{"formula": "CePdAs2", "sg": "#129", "xc": "HSE06", "volume [Å³/atom]": 19.4}
{"formula": "WTi2Si2C5", "sg": "#160", "xc": "PET-OMAD-S (machine-learned potential)", "volume [Å³/atom]": 11.9}
{"formula": "Co4Pd5", "sg": "#139", "xc": "EAM (force field)", "volume [Å³/atom]": 13.3}
{"formula": "La4Pb2O", "sg": "#139", "case": "under uniaxial strain of -3.6% in the [100] direction", "xc": "r2SCAN", "volume [Å³/atom]": 30.0}
{"formula": "Co3Ni", "sg": "#139", "xc": "PBEsol", "volume [Å³/atom]": 10.4}
{"formula": "Nb2MoO6", "sg": "#162", "case": "P-31m ordered phase, 67% dissimilar pairs", "xc": "PET-OMAD-S (machine-learned potential)", "volume [Å³/atom]": 11.2}
{"formula": "V6SnSi", "sg": "#200", "xc": "HISS", "volume [Å³/atom]": 13.6}
{"formula": "Pt2Ge2TeSe", "sg": "#4", "case": "under uniaxial strain of +2% in the [010] direction", "xc": "r2SCAN", "volume [Å³/atom]": 20.0}
{"formula": "Pb4SnS5", "sg": "#166", "xc": "PBEsol", "volume [Å³/atom]": 25.3}
{"formula": "Y2IrPd3", "sg": "#166", "case": "at 12 GPa", "xc": "HSE06", "volume [Å³/atom]": 17.1}
{"formula": "Au2SnP2", "sg": "P-3m1", "xc": "PET-MAD-S 1.6 (machine-learned potential)", "volume [Å³/atom]": 19.6}
{"formula": "MnBPb", "sg": "#11", "xc": "r2SCAN", "volume [Å³/atom]": 17.9}